First-principles data

Within r²SCAN, Zr4C3N (P6_3/mmc) is found to have a magnetic moment of 0.0 μB per atom.
TcMoK2O6 (Fm-3m) was studied in r2SCAN+U, where its formation energy equals -2.0 eV per atom.
Within r²SCAN, AgF3 (C2221) (no spin) is found to have a density of 4.88 g/cm³ and a cohesive energy of 2.51 eV/atom.
Ca5B2N13 (R-3m) was studied in GGA-PBE, where its formation energy equals -0.6 eV per atom.
MoMnF6 (R-3) was studied in r²SCAN, where its density equals 3.91 g/cm³, its energy above competing phases equals -47 meV/atom and its cohesive energy equals 4.55 eV/atom.
Within GGA-PBE, LiRbTe (P6_3/mmc) is found to have a density of 3.49 g/cm³, an energy above competing phases of 38 meV/atom and a cohesive energy of 2.63 eV/atom.
Within r²SCAN, In3Lu5 (P6_3/mcm) is found to have a volume of 27 Å³ per atom.
Mo2NbB6 (P6/mmm) was studied in r²SCAN, where its shear modulus equals 173.6 GPa and its Young's modulus equals 438 GPa.
Ni2Mg3O6 (C2) was studied in r²SCAN, where its density equals 4.52 g/cm³, its energy above competing phases equals 79 meV/atom and its cohesive energy equals 4.92 eV/atom.
Within r2SCAN+rVV10, KCs2P7 (P1) is found to have a magnetic moment of 0.0 μB per atom.
AcKF4 (I4_1/amd) was studied in GW (G₀W₀@r2SCAN), where its calculated band gap equals 10.4 eV.
Within r2SCAN+rVV10, TiPbO3 (Fd-3m) is found to have a density of 7.55 g/cm³, an energy above competing phases of 213 meV/atom, a cohesive energy of 5.70 eV/atom and a states at Fermi level of 0.41 per eV per atom. When TiPbO3 (P4mm) is measured, the density is 7.9 g/cm³ (single crystal).
Within r²SCAN, Pt2NpGe2 (P4/nmm) is found to have a density of 13.63 g/cm³, an energy above competing phases of 50 meV/atom, a cohesive energy of 5.51 eV/atom and a states at Fermi level of 0.47 per eV per atom.
Within r²SCAN, Na3ScO2N6 (R-3m) is found to have a density of 2.59 g/cm³, an energy above competing phases of 40 meV/atom and a cohesive energy of 4.56 eV/atom.
Within r²SCAN, CoGeN2 (Pna21) is found to have a magnetic moment of 0.0 μB per atom.
cubic Laves phase Rh2La was studied in r²SCAN, where its magnetic moment equals 0.0 μB per atom.